Calculated properties

In experiments on Fe (δ, Im-3m), the mean surface energy is 2.08 J/m² (at the melting point). With optB88-vdW, we obtain for the (001) surface of bcc Fe [Im-3m] (7.0 Å film) (remark: doubtful: it includes the strain energy of another functional's geometry) a surface energy of 2.77 J/m2.
Calculations on tetragonal Hf₂TiCN₂(001) surface [No. 139] (d_slab = 13.7 Å) with DFT-LDA (remark: doubtful: it includes the strain energy of another functional's geometry) yield a surface energy of 1.41 J/m2.
With MACE-MPA-0 (machine-learned potential), we obtain for monoclinic CsAg₃S₂(100) surface [No. 12] (d_slab = 21.9 Å) a surface energy of 0.37 J/m2.
With GGA-PBE, we obtain for tetragonal MgHg₂(110) surface [No. 139] (d_slab = 10.8 Å) (remark: doubtful: it includes the strain energy of another functional's geometry) a surface energy of 0.19 J/m2.
With GGA-PBEsol, we obtain for the (010) surface of Fe3Co [Immm] (4.0 Å film) a surface energy of 2.72 J/m2.
With GGA-PBEsol, we obtain for rhombohedral CaHfO₂F₂(11-20) surface [No. 160] (d_slab = 3.7 Å) a surface energy of 0.72 J/m2.
Calculations on CuPt-ordered Ga₂PAs(11-20) surface [No. 160] (d_slab = 11.8 Å) with r²SCAN yield a surface energy of 0.79 J/m2.
With RPBE, we obtain for tetragonal Ti₂HfCN₂(110) surface [No. 139] (d_slab = 6.6 Å) (remark: doubtful: it includes the strain energy of another functional's geometry) a surface energy of 1.05 J/m2.
Calculations on tetragonal Pb₅S₄Se(110) surface [No. 139] (d_slab = 8.8 Å) with DFT-LDA (remark: doubtful) yield a surface energy of 0.32 J/m2.
With PET-MAD-S 1.6+D3(BJ) (machine-learned potential), we obtain for K2NiF4-type Sr₂TiO₄(001) surface (d_slab = 6.3 Å) a surface energy of 0.94 J/m2.
With GGA-PBEsol, we obtain for the (010) surface of Nb2AsP [Imm2] (6.8 Å film) a surface energy of 2.68 J/m2.
With PET-MAD-S 1.6 (machine-learned potential), we obtain for cubic Mg₃Ru₂(001) surface [No. 213] (d_slab = 3.4 Å) a surface energy of 1.53 J/m2.